Calculated properties

Compound  Case  Theory  Remark  Result
GaAs(110) (clean surface)  C atom (bonded to 3 H and C; one of 4 alike) of intact adsorbed Si(OEt)4, θ = 0.74 nm⁻²  r2SCAN+rVV10  -  carbon–hydrogen bond length 1.09 angstrom; internuclear distance of the carbon-carbon bond 1.51 angstrom; vertical position with respect to the top non-H surface atom prior to adsorption 3.0 angstrom
amorphous Al2O3 with a surface OH density of 7.2 nm⁻²  C atom (in a molecule with no bond to the surface; bonded to 3 H and C; one of 2 alike) of intact adsorbed SiMe3(NEt2), θ = 0.90 nm⁻²  r2SCAN+rVV10  one small patch, and a learned potential made the glass; the surface is metastable, as it has a lower form  carbon–hydrogen bond length 1.09 angstrom; internuclear distance of the carbon-carbon bond 1.52 angstrom; vertical position with respect to the top non-H surface atom prior to adsorption 1.6 angstrom
bare (110)-oriented molybdenum surface  C atom (bonded to 3 H and C; C-C 1.51 Å; one of 3 alike) of intact adsorbed Hf(OEt)4, θ = 0.65 nm⁻²  r2SCAN+rVV10  -  carbon–hydrogen bond length 1.09 angstrom; vertical position with respect to the top non-H surface atom prior to adsorption 4.5 angstrom
α-cristobalite SiO2(101) with a surface OCH3 density of 4.9 nm⁻²  C atom (in C6H6N; bonded to H and 2 C; one of 5 alike) of reacted aniline (split into C7H9N (with CH3 from the slab, with no bond to the surface) and H (on O)), θ = 0.61 nm⁻²  r2SCAN+rVV10  other products may be lower  carbon–hydrogen bond length 1.08 angstrom; shortest C-C bond distance 1.39 angstrom; maximum bond distance r_max(C–C) 1.40 angstrom; vertical position with respect to the top non-H surface atom prior to adsorption 2.9 angstrom
clean β-Si3N4(0001) surface  C atom (bonded to H and 2 C, and to Si of the surface) of intact adsorbed Ru(EtCp)2, θ = 0.67 nm⁻²  r2SCAN+rVV10  the surface is metastable, as it has a lower form; partly dissociated, with a bond stretched by over 18%  carbon–hydrogen bond length 1.10 angstrom; shortest C-C bond distance 1.48 angstrom; maximum bond distance r_max(C–C) 1.56 angstrom; r(C_ads–Si_surf) 1.90 angstrom; vertical position with respect to the top non-H surface atom prior to adsorption 1.2 angstrom
clean (010)-oriented NiSi surface (Pnma convention, b shorter than a and c)  C atom (bonded to H and 2 C, and to Ni of the surface) of intact adsorbed CoCp2, θ = 0.89 nm⁻²  r2SCAN+rVV10  the thin slab distorts; the surface is metastable, as it has a lower form; partly dissociated, with a bond stretched by over 18%; a bond of the surface opens  carbon–hydrogen bond length 1.08 angstrom; shortest C-C bond distance 1.40 angstrom; maximum bond distance r_max(C–C) 1.43 angstrom; r(C_ads–Ni_surf) 2.37 angstrom; vertical position with respect to the top non-H surface atom prior to adsorption 2.5 angstrom
bare Ge(100), with buckled dimers (p(2×2))  C atom (bonded to H, N and 2 C; one of 2 alike) of intact adsorbed SiH3(NiPr2), coverage 0.78 per nm²  r2SCAN+rVV10  -  carbon–hydrogen bond length 1.09 angstrom; carbon–nitrogen bond length 1.48 angstrom; internuclear distance of the carbon-carbon bond 1.53 angstrom; vertical position with respect to the top non-H surface atom prior to adsorption 3.4 angstrom
GaN(10-10) (clean surface)  C atom (bonded to H and 2 C; C-C 1.39 Å) of intact adsorbed pyridine, θ = 1.01 nm⁻²  r2SCAN+rVV10  -  carbon–hydrogen bond length 1.08 angstrom; vertical position with respect to the top non-H surface atom prior to adsorption 4.7 angstrom
Ir(111)-(2×2)-O (θ = 1/4, fcc sites)  C atom (bonded to 3 H and C; C-C 1.52 Å; one of 2 alike) of intact adsorbed tBuNH2, θ = 0.98 nm⁻²  r2SCAN+rVV10  -  carbon–hydrogen bond length 1.09 angstrom; vertical position with respect to the top non-H surface atom prior to adsorption 2.3 angstrom
TiO2(001) (anatase, hydroxylated, terminal OH at 4.7 nm⁻²)  C atom (in C4H10AlO; bonded to H, O and 2 C) of the adsorbed product of the step O-H* + AlMe2(OiPr) → O-AlMe(OiPr)* + CH4, θ = 0.78 nm⁻²  r2SCAN+rVV10  the real surface's full reconstruction is left out; the product may have lower forms  carbon–hydrogen bond length 1.10 angstrom; carbon–oxygen bond length 1.45 angstrom; internuclear distance of the carbon-carbon bond 1.52 angstrom; vertical position with respect to the top non-H surface atom prior to adsorption 2.6 angstrom
bare Cu(111)  C atom (bonded to 2 H and 2 C; one of 2 alike) of intact adsorbed BuPO3H2, coverage 0.67 per nm²  r2SCAN+rVV10  -  carbon–hydrogen bond length 1.10 angstrom; internuclear distance of the carbon-carbon bond 1.52 angstrom; vertical position with respect to the top non-H surface atom prior to adsorption 3.5 angstrom
hydroxylated monoclinic ZrO2(-111), with 4.5 bridging OH per nm²  C atom (bonded to H, O and C, and to O of the surface) of intact adsorbed butanal, coverage 0.75 per nm²  r2SCAN+rVV10  a bond of the surface opens  carbon–hydrogen bond length 1.10 angstrom; carbon–oxygen bond length 1.36 angstrom; internuclear distance of the carbon-carbon bond 1.52 angstrom; r(C_ads–O_surf) 1.49 angstrom; vertical position with respect to the top non-H surface atom prior to adsorption 1.3 angstrom